* MoCo2B3 in Pmc21: DFT-PBE total magnetic moment per atom 0.17 μB per atom